First-principles data

At the ωB97X-D3(BJ) level, the product complex (PC) of C₆H₅NH₂(g) + Si(OCH₃)(OSiH₃)₃(g) → Si(OH)(OSiH₃)₃(g) + C₆H₅NHCH₃(g) (singlet; second reactant: a molecular model of a methoxy group; surface modeled: silica) shows a C–N separation for the bond created by the reaction of 1.46 Å and a Mayer bond index of the C-N bond that the reaction creates of 1.00.